First-principles data

Compound	Space group	System	Method	Remark	Result
InSn (1 1 0)	P4/mmm, tetragonal	4.7 Å thick film	GGA-PBE	-	density of states within about 0.2 eV of the Fermi energy 0.709 states/eV per atom
TaMnGe4	C2/m	(100) surface, 12.4 Å film	GGA-PBEsol	-	density of states within about 0.2 eV of the Fermi energy 0.546 states/eV per atom; DOS spin polarization near EF 9.77 %; maximum local spin moment 1.721 μB
MoPt	Pmma, orthorhombic	-	WC	-	density of states within about 0.2 eV of the Fermi energy 0.742 states/eV per atom; mean Fermi velocity ⟨vF⟩ 3.653 10⁵ m/s
SnSi2	I4/mmm	(100) surface, 5.0 Å film	GGA-PBE	doubtful	density of states within about 0.2 eV of the Fermi energy 0.341 states/eV per atom
Ge₂NiPt	-	(010)-cut slab, about 11 Å thick, orientation given in the ordered crystal's axes, with silicon in place of the outermost germanium	GGA-PBE	-	density of states within about 0.2 eV of the Fermi energy 0.403 states/eV per atom
LuNi2B2C	I4/mmm	-	MS2	-	density of states within about 0.2 eV of the Fermi energy 0.480 states/eV per atom
CoTe₂ (0 1 0)	Pnnm, orthorhombic	9.3 Å thick film	r2SCAN meta-GGA	-	density of states within about 0.2 eV of the Fermi energy 0.548 states/eV per atom
C₂TaV (101̄0)	R3̄m, rhombohedral	4.4 Å thick film	GGA-PBEsol	-	density of states within about 0.2 eV of the Fermi energy 0.732 states/eV per atom
LiFeP	P4/nmm	(100) surface, 9.1 Å film	GGA-PBEsol	doubtful	density of states within about 0.2 eV of the Fermi energy 0.686 states/eV per atom
PdNiGe2	P21/m	-	GGA-PBEsol	-	density of states within about 0.2 eV of the Fermi energy 0.348 states/eV per atom
BiPd₂Sb (112̄0)	P6̄m2, hexagonal	4.2 Å thick film	PW91	-	density of states within about 0.2 eV of the Fermi energy 0.559 states/eV per atom
GeSiTi (0 0 1)	C2/c, monoclinic	10.9 Å thick film	LDA (VWN)	-	density of states within about 0.2 eV of the Fermi energy 0.699 states/eV per atom